Computed values

Formula	Symmetry	Theory	Calculated absorption onset energy minus bandgap [eV]	Optical absorption edge at 10 μm⁻¹ (direct transitions only) [eV]	α_dir(589 nm) [per μm]	Ideal solar cell efficiency for a 0.5 μm thick absorber with direct absorption only [%]
KLuTe2	P63/mmc	r2SCAN shifted to the HSE06 gap with spin–orbit coupling	1.05	2.92	0.00	4.5
K2PbSb2Sn	P3m1, no. 156	r2SCAN+rVV10 shifted to the HSE06 gap	0.65	0.92	52	0.3
FeHfNaS3	P-1, no. 2	r2SCAN shifted to the HSE06 gap	0.18	1.55	12	23.8
Br6HOsRb	P1, no. 1	r2SCAN+rVV10 shifted to the HSE06 gap	0.04	2.37	3.7	24.1